First-principles data

IrGa2O6, thin (010)-oriented layer, thickness: approx. 10 Å, indexing: ordered cell
functional: r2SCAN
WF: 6.83 eV

α-molybdic anhydride (Pnma), Au substituting for Mo, 25% Au substitution
functional: HSEsol
remark: doubtful: the moment doesn't fit the electron count, so bands are partly filled on this k-mesh
calculated E_gap (HOMO-LUMO): 0.000 eV
cell spin magnetic moment: 1.5 μB
maximum spin magnetic moment on a single atom: 0.860 μB

HfZrSe2Te2 (P-3m1), neutral Te-on-Se antisite (next to 3 Hf), 48-atom cell
functional: optB88-vdW
D(E) averaged from about 0.4 eV below to about 0.4 eV above EF: 0.201 states/eV per atom

W5MoNi2 (P-4m2)
functional: HSE06
formation energy: 0.25 eV atom⁻¹